Task: estimate the r2SCAN result for HfRh3Ge2 [No. 194].
Answer: number of 5d electrons per hafnium atom in filled states 2.8, EF-referenced center of mass of the occupied Hf 5d partial DOS -3.18 eV, number of 4d electrons per rhodium atom in filled states 8.3, EF-referenced center of mass of the occupied Rh 4d partial DOS -3.27 eV, number of 4s electrons per germanium atom in filled states 1.3 and EF-referenced center of mass of the occupied Ge 4s partial DOS -9.92 eV

Task: estimate the r²SCAN+U result for Ni3Mo2O8(SeO3) [No. 2].
Answer: average QTAIM charge of Ni 1.41 e, average QTAIM charge of Mo 2.84 e, average QTAIM charge of Se 2.05 e and average QTAIM charge of O -1.09 e